{"formula": "Zn2Pb3S3Se2", "sg": "R-3m", "xc": "PET-OMat-S (machine-learned potential)", "heat of formation [eV per atom]": -0.47}
{"formula": "Ba8Cu3Pd3Zn2", "sg": "P1", "xc": "HSEsol", "theoretical bandgap energy [eV]": 0.00}
{"formula": "ScGe2BiS5", "sg": "R3m", "xc": "HSE03", "theoretical bandgap energy [eV]": 0.21}
{"formula": "NiMn7", "sg": "Pmmm", "case": "+3% biaxial strain in the (001) plane", "xc": "DFT (PBEsol)", "remark": "doubtful", "total magnetic moment per atom [Bohr magnetons per atom]": 0.19}
{"formula": "TiNi2", "sg": "Fd-3m", "xc": "BLYP", "density of electronic states g(E) within roughly 0.2 eV on either side of the Fermi level [states/eV per atom]": 1.432}
{"formula": "ordered Mg0.5Zn0.5Se", "sg": "P4/mmm", "xc": "SevenNet-0 (machine-learned potential)", "elastic stiffness constant C44 [GPa]": 35.58, "Hill-averaged Poisson ratio": 0.296, "longitudinal sound velocity vl (polycrystalline) [km s⁻¹]": 4.659, "polycrystalline transverse sound velocity [km s⁻¹]": 2.509, "Debye temperature from elastic constants [K]": 305.7}
{"formula": "Al2In4P3As3", "sg": "P3m1", "xc": "PET-OMAD-S (machine-learned potential)", "lowest zone-centre optic mode frequency (negative when imaginary) [cm-1]": 30.32}
{"formula": "MoFe3", "sg": "Pm-3n", "case": "on the lattice of CrFe3", "xc": "r2SCAN meta-GGA", "remark": "doubtful", "total magnetic moment per atom [Bohr magnetons per atom]": 1.47}
{"formula": "Zr3Si5C8", "sg": "P3m1", "xc": "DFT (PBEsol)", "theoretical min. direct gap [eV]": 0.767}
{"formula": "LaMg2Ca", "sg": "Fm-3m", "xc": "GW (G₀W₀@PBEsol)", "density of electronic states g(E) within roughly 0.2 eV on either side of the Fermi level [states/eV per atom]": 0.833, "⟨vF⟩ [10⁵ m/s]": 4.217}
{"formula": "Co4ZnIn3", "sg": "P4/mmm", "xc": "HISS", "theoretical bandgap energy [eV]": 0.00}
{"formula": "HgAg2SiS4", "sg": "Pmn2_1", "case": "-1.5% biaxial strain in the (001) plane", "xc": "HSE06 hybrid DFT", "theoretical bandgap energy [eV]": 1.74}